formula	symmetry	system	functional	remark	total magnetization of the cell [Bohr magnetons]	highest spin moment of any atom [Bohr magnetons]
SnZrS$_4$	P3m1	P atom occupying a S lattice site (site 4 of 4), 1/16 substitution	LDA	doubtful: the moment doesn't fit the electron count, so bands are partly filled on this k-mesh	0.895	0.152
MoWSeTe$_3$	P3m1	neutral Mo vacancy, 24-atom supercell	LDA	doubtful: the moment doesn't fit the electron count, so bands are partly filled on this k-mesh	1.107	0.198